Calculated properties

With PBEsol, we obtain for Li₄MnTe₄ in #121 (remark: without LO-TO splitting) a highest zone-center phonon of 334 cm⁻¹. Calculations on NiTi₈ in #139 with PBEsol (remark: without LO-TO splitting) yield a highest zone-center phonon of 267 cm⁻¹.